Computed values

When orthorhombic In2AsSb [Pmn21, orthorhombic] is calculated with WC (remark: doubtful: it includes the strain energy of another functional's geometry), the ΔEf is -0.1 eV per atom.